First-principles data

Formula & Space group & Functional & Elastic modulus c$_{11}$ [GPa] & Elastic modulus c$_{12}$ [GPa] & Elastic modulus c$_{13}$ [GPa] & Elastic modulus c$_{22}$ [GPa] & Elastic modulus c$_{23}$ [GPa] & Elastic modulus c$_{33}$ [GPa] \\
\hline
silver palladium oxide AgPdO$_{2}$ & P2/m & DFT-r2SCAN & 177 & 79.2 & 111 & 232 & 104 & 246 \\